Hf₂SnSiO₈ (I-4m2, #119); PBE; volume per atom: 12.2 Å³/atom